First-principles data

crystal  system  functional  remark  activation barrier relative to the adsorbed reactants [eV]  TS energy relative to isolated reactants [eV]  backward activation energy E_a,b (adsorbed products as reference) [eV]
(101)-oriented α-cristobalite SiO2 with 4.9 single surface silanol groups per square nanometer  etch step (*NH)(*O)2SiF + HF(g) + H2O(g) → (*NH)(*O)SiF2 + *OH + H2O(g) (HF breaking the Si-O back bond, with H2O as the proton's relay; NH in place of one of the site's O neighbours), lateral cell size: 1.63 nm²  HSE06-D3(BJ)//r2SCAN+rVV10 with a ωB97M-V cluster correction  r2SCAN+rVV10 missed its lab check on barriers  1.35  0.12  0.59